Simulation summary

Q: What does DFT-r2SCAN give for the ScTi₂N₂(011) surface (Immm)?
A: The electron work function is 3.71 eV.

Q: What does PBEsol+DMFT at 600 K with a fixed double counting, paramagnetic give for Nb₂Te (P4/nmm)?
A: The paramagnetic DMFT band gap is 0.0 eV, the m*/m_band (DMFT) is 1.10, the linear specific-heat coefficient γ (DMFT, per f.u.) is 7.0 mJ/(mol K²), the largest equal-time local moment ⟨m_z²⟩^(1/2) from dynamical mean-field theory (DMFT) is 1.75 Bohr magnetons and the largest long-time local moment (z component, paramagnetic DMFT) is 0.14 Bohr magnetons.